Calculated properties

[r2SCAN+U+rVV10] CrH2P3O10·2H2O (P2/c): magnetisation = 0.16 T